Computed values

At the r²SCAN level, a P atom occupying a N lattice site ($\mathrm{P_{N}}$) (site 2 of 5) in tetragonal Zr$_{5}$Ti$_{3}$N$_{8}$ [P4/mmm, #123] (12.5% P doping) shows a density of states within about 0.4 eV of the Fermi level of 0.414 states/eV per atom.

At the r²SCAN level, a Ru atom occupying a Mn lattice site ($\mathrm{Ru_{Mn}}$) in monoclinic Rb$_{2}$NaMnO$_{4}$ [P2$_{1}$/m, #11] (sublattice concentration 1/4) shows a net spin moment of the cell of 7 μB and a largest spin moment on one atom of 1.550 μB.

According to MACE-MPA-0 (machine-learned potential), monoclinic RbCaBrI$_{2}$ [P2$_{1}$/m, #11] has a bulk modulus of 9 GPa.

According to r²SCAN, a (100) slab of tetragonal La$_{2}$Ni$_{2}$In [P4/mbm, #127] (film thickness 11.3 Å) has a mean distance to the nearest neighbour of 2.692 Å, a distance between the film's outermost nuclei of 10.31 Å and a shortest distance between two atoms of 2.426 Å.